Computed values

When a surface Ga atom (bonded to 5 O; 1.7 Å below the adsorbate-free surface's top heavy atom) beside intact adsorbed hexafluoroacetylacetone (enol) on clean β-Ga2O3(010) surface (coverage 0.73 per nm²) is calculated with HSE06 ΔSCF on r2SCAN+rVV10 geometries (remark: its lab check passed, but had no case like this; the surface is metastable, as it has a lower form; its calibration, in a metal, may not carry over; at best metastable, as a reacted form is lower; a bond of the surface opens), the core-level Ga 2p3/2 binding energy (from the vacuum level of the adsorbate-free surface, calibrated to one measured line) is 1123.26 eV.